Simulation summary

With DFT (PBEsol), we obtain for the (010) orthorhombic ordered Mg0.5Zn0.5O surface (Cmmm) (7.9 Å film) a vacuum work function of 4.70 eV.
With DFT (PBEsol), we obtain for the (001) MnP-type nickel germanide surface (8.6 Å film) a vacuum work function of 4.55 eV.
With PBE+D2, we obtain for an ultrathin sheet of 1T-titanium diselenide (1 layer) a vacuum work function of 5.33 eV.
With RPBE, we obtain for the (110) tetragonal Cu4Zn surface (I4/m) (4.1 Å film) a vacuum work function of 4.03 eV.